Calculated properties

Crystal; Space group; System; Theory; Remark; Specific surface energy [J m-2]
Mg2AuSn; P4/mmm; (110) surface, 11.5 Å film; HSE03+SOC; doubtful: it includes the strain energy of another functional's geometry; 0.68
CoNi3; P-6m2; (11-20) surface, 7.4 Å film; HSEsol; doubtful: it includes the strain energy of another functional's geometry; 1.92
monoclinic Al3InP2As2; Cm, No. 8; (0 1 0) face, 4.0 Å film; LDA; doubtful: it includes the strain energy of another functional's geometry; 0.76
tetragonal Al2AgTi; I-4m2, No. 119; (1 0 0) face, 7.8 Å film; MACE-MPA-0 (machine-learned potential); -; 1.49